1. Bi4Ni3 (No. 12): SevenNet-l3i5 (machine-learned potential) Hill shear modulus 21.23 GPa, isotropic Young's modulus in the Voigt–Reuss–Hill (VRH) scheme 58.56 GPa
2. TaHf2Ge4Si2 (No. 21): PET-OMat-S (machine-learned potential) Hill shear modulus 85.67 GPa, isotropic Young's modulus in the Voigt–Reuss–Hill (VRH) scheme 212.0 GPa, ω_max(Γ) of the simulation cell 346.6 cm^-1, energy of mixing ΔE_mix (reference states: Ta3Ge4Si2 and Hf3Ge4Si2, both in space group C222) -5.011 meV atom⁻¹
3. AgAu2Pd (No. 10): PET-OMAD-S (machine-learned potential) Hill shear modulus 38.69 GPa, isotropic Young's modulus in the Voigt–Reuss–Hill (VRH) scheme 107.3 GPa
4. Zn2MgCdO4 (No. 38): MACE-MPA-0 (machine-learned potential) Hill shear modulus 26.77 GPa, isotropic Young's modulus in the Voigt–Reuss–Hill (VRH) scheme 73.51 GPa, ω_max(Γ) of the simulation cell 548.8 cm^-1, energy of mixing ΔE_mix (reference states: CdZn3O4 and CdMg3O4, both in space group Amm2) -1.750 meV atom⁻¹, Poisson's ratio (Hill) 0.373, longitudinal sound speed in the polycrystalline material 5.197 km s⁻¹
5. Al6GaBAs8 (P3m1): MACE-MPA-0 (machine-learned potential) Hill shear modulus 32.37 GPa, isotropic Young's modulus in the Voigt–Reuss–Hill (VRH) scheme 85.41 GPa, elastic stiffness constant C11 123.7 GPa, elastic stiffness constant C12 62.32 GPa, elastic stiffness constant C13 45.25 GPa, elastic stiffness constant C33 156.5 GPa
6. Zn6Te2SSe3 (No. 5): Stillinger-Weber (force field) Hill shear modulus 33.03 GPa, isotropic Young's modulus in the Voigt–Reuss–Hill (VRH) scheme 86.52 GPa, ω_max(Γ) of the simulation cell 413.8 cm^-1, energy of mixing ΔE_mix (reference states: Zn2SSe and Zn2TeSe, both in space group P-4m2) 9.096 meV atom⁻¹, Poisson's ratio (Hill) 0.310, longitudinal sound speed in the polycrystalline material 4.784 km s⁻¹
7. AgPtSr2As2 (No. 187): PET-OMat-S (machine-learned potential) Hill shear modulus 26.56 GPa, isotropic Young's modulus in the Voigt–Reuss–Hill (VRH) scheme 69.27 GPa, elastic stiffness constant C11 123.1 GPa, elastic stiffness constant C12 70.48 GPa, elastic stiffness constant C13 28.21 GPa, elastic stiffness constant C33 70.41 GPa
8. cubic BP: DFT-PBEsol Hill shear modulus 163.6 GPa, isotropic Young's modulus in the Voigt–Reuss–Hill (VRH) scheme 371.2 GPa, elastic stiffness constant C11 346.1 GPa, elastic stiffness constant C12 80.78 GPa, elastic stiffness constant C44 188.2 GPa, Poisson's ratio (Hill) 0.135; vs lab value: shear modulus 136 GPa, Young's modulus 324 GPa, C11 315 GPa (293 K), C12 100 GPa (zincblende, 298 K, Brillouin scattering), C44 160 GPa (293 K), Poisson's ratio 0.19
9. B1 CdSe: optB88-vdW Hill shear modulus 29.41 GPa, isotropic Young's modulus in the Voigt–Reuss–Hill (VRH) scheme 76.15 GPa, elastic stiffness constant C11 110.5 GPa, elastic stiffness constant C12 37.51 GPa, elastic stiffness constant C44 25.46 GPa, Poisson's ratio (Hill) 0.295; vs lab value: CdSe (P63mc): shear modulus 15.3 GPa, Young's modulus 50 GPa, Poisson's ratio 0.37
10. NbSiC2 (No. 156): PET-OMat-S (machine-learned potential) Hill shear modulus 46.42 GPa, isotropic Young's modulus in the Voigt–Reuss–Hill (VRH) scheme 128.7 GPa, elastic stiffness constant C11 319.0 GPa, elastic stiffness constant C12 106.2 GPa, elastic stiffness constant C13 118.8 GPa, elastic stiffness constant C33 390.1 GPa
11. PbAuNa (No. 69): PET-OMAD-S (machine-learned potential) Hill shear modulus 10.30 GPa, isotropic Young's modulus in the Voigt–Reuss–Hill (VRH) scheme 28.65 GPa
12. Sn4Pb2S3Se3 (No. 6): PET-OMat-S (machine-learned potential) Hill shear modulus 16.72 GPa, isotropic Young's modulus in the Voigt–Reuss–Hill (VRH) scheme 43.42 GPa, Poisson's ratio (Hill) 0.298
13. rock-salt YN: DFT-r2SCAN Hill shear modulus 128.5 GPa, isotropic Young's modulus in the Voigt–Reuss–Hill (VRH) scheme 307.9 GPa, elastic stiffness constant C11 335.3 GPa, elastic stiffness constant C12 87.55 GPa, elastic stiffness constant C44 131.7 GPa, Poisson's ratio (Hill) 0.198
14. SnSi2Ge3 (No. 156): DFT-PBEsol Hill shear modulus 43.16 GPa, isotropic Young's modulus in the Voigt–Reuss–Hill (VRH) scheme 107.0 GPa, elastic stiffness constant C11 128.9 GPa, elastic stiffness constant C12 40.67 GPa, elastic stiffness constant C13 33.14 GPa, elastic stiffness constant C33 145.9 GPa
15. ordered W0.5Mo0.5Se2 (No. 187): MACE-MPA-0+D3(BJ) (machine-learned potential) Hill shear modulus 37.89 GPa, isotropic Young's modulus in the Voigt–Reuss–Hill (VRH) scheme 94.30 GPa, elastic stiffness constant C11 188.8 GPa, elastic stiffness constant C12 32.60 GPa, elastic stiffness constant C13 20.03 GPa, elastic stiffness constant C33 79.52 GPa
16. ordered InP0.25As0.75 (No. 6): MACE-MPA-0 (machine-learned potential) Hill shear modulus 23.88 GPa, isotropic Young's modulus in the Voigt–Reuss–Hill (VRH) scheme 62.73 GPa, Poisson's ratio (Hill) 0.314, theoretical Vickers hardness (H_v, empirical model) 3.606 GPa, longitudinal sound speed in the polycrystalline material 4.135 km s⁻¹, isotropic aggregate V_S 2.155 km s⁻¹
17. Ni2HfTiO6 (R3): DFT-PBE Hill shear modulus 69.42 GPa, isotropic Young's modulus in the Voigt–Reuss–Hill (VRH) scheme 182.6 GPa, highest spin moment of any atom 1.548 μB, energy of mixing ΔE_mix (reference states: NiTiO3 and NiHfO3, both in space group R-3) 1.026 meV atom⁻¹, Poisson's ratio (Hill) 0.315, longitudinal sound speed in the polycrystalline material 6.183 km s⁻¹
18. BaSr3F4Cl4 (I4mm): SevenNet-l3i5 (machine-learned potential) Hill shear modulus 19.71 GPa, isotropic Young's modulus in the Voigt–Reuss–Hill (VRH) scheme 51.48 GPa, ω_max(Γ) of the simulation cell 314.4 cm^-1, energy of mixing ΔE_mix (reference states: SrFCl and BaFCl, both in space group P4/nmm) 10.07 meV atom⁻¹, Poisson's ratio (Hill) 0.306, longitudinal sound speed in the polycrystalline material 4.208 km s⁻¹
19. ZnMg3S2O2 (No. 65): DFT-PBEsol Hill shear modulus 62.89 GPa, isotropic Young's modulus in the Voigt–Reuss–Hill (VRH) scheme 155.1 GPa, ω_max(Γ) of the simulation cell 489.8 cm^-1, Poisson's ratio (Hill) 0.234, longitudinal sound speed in the polycrystalline material 7.141 km s⁻¹, isotropic aggregate V_S 4.211 km s⁻¹
20. TaZrC2 (No. 123): DFT-PBEsol Hill shear modulus 208.7 GPa, isotropic Young's modulus in the Voigt–Reuss–Hill (VRH) scheme 504.7 GPa, Poisson's ratio (Hill) 0.209, longitudinal sound speed in the polycrystalline material 7.356 km s⁻¹, isotropic aggregate V_S 4.462 km s⁻¹, elastic-constant Debye temperature T_D 646.1 K
21. GaB3P4 (No. 215): DFT-PBEsol Hill shear modulus 112.4 GPa, isotropic Young's modulus in the Voigt–Reuss–Hill (VRH) scheme 265.7 GPa, ω_max(Γ) of the simulation cell 710.4 cm^-1, energy of mixing ΔE_mix (reference states: GaP and BP, both in space group F-43m) 208.2 meV atom⁻¹, Poisson's ratio (Hill) 0.182, theoretical Vickers hardness (H_v, empirical model) 16.98 GPa
22. Sn8AuPd (No. 21): MACE-MPA-0 (machine-learned potential) Hill shear modulus 9.87 GPa, isotropic Young's modulus in the Voigt–Reuss–Hill (VRH) scheme 27.86 GPa, Poisson's ratio (Hill) 0.411, longitudinal sound speed in the polycrystalline material 2.824 km s⁻¹, isotropic aggregate V_S 1.098 km s⁻¹, elastic-constant Debye temperature T_D 126.1 K
23. ThS3 (P21/m): MACE-MPA-0+D3(BJ) (machine-learned potential) Hill shear modulus 18.57 GPa, isotropic Young's modulus in the Voigt–Reuss–Hill (VRH) scheme 49.03 GPa, ω_max(Γ) of the simulation cell 447.2 cm^-1, Poisson's ratio (Hill) 0.320
24. CuCoNb (No. 74): MACE-MPA-0 (machine-learned potential) Hill shear modulus 72.91 GPa, isotropic Young's modulus in the Voigt–Reuss–Hill (VRH) scheme 195.7 GPa, Poisson's ratio (Hill) 0.342